Simulation summary

Formula	Case	Functional	Remark	A_iso(²⁹Si) [MHz]	Axial spin-dipolar term b of the ²⁹Si A-tensor (A∥ = a_iso + 2b) [MHz]
silicon	Zn-vacancy complex (ZnSi–VSi), charge -1, spin 1/2, about Cs symmetry, nucleus: Si with 3 Si at 2.36 to 2.39 Å and 1 Zn at 2.78 Å, with the most spin	PBEsol on HSE06 geometries	the isotropic part lacks core polarization	-196	-13.5